clean p(2×2)-reconstructed Ge(100) surface with asymmetric dimers, band of the skeletal bend at N bonded to two C, Ge and Hf (mixed with the Ge-N stretch of N bonded to two C, Ge and Hf; skeletal bend at Hf bonded to two Ge and three N; the 2nd highest in wavenumber of 3 such; 3 modes per cell) at the reacting site after the step Hf(NEtMe)4 → Hf(NEtMe)3* + NEtMe*, cell area 1.3 nm²
functional: r2SCAN+rVV10
remark: not checked against measurements; the product may have lower forms
IR intensity per cell with the field normal to the surface: 9.7 km/mol

otherwise H-covered Si(110), band of the Si-Si stretch of SiH3 bonded to Si (mixed with the Si-Si stretch of SiH2 bonded to two Si; motion of the slab's own bonds; one mode per cell) at the reacting site before the step Si2H5* → SiH* + SiH4(g) (at two bonded surface atoms (Si-Si2H5 and Si-H)), 1.3 nm² cell
functional: rev-vdW-DF2
remark: not checked against measurements; less sure, as it couples to atoms that were held
IR intensity per cell with the field normal to the surface: 0.2 km/mol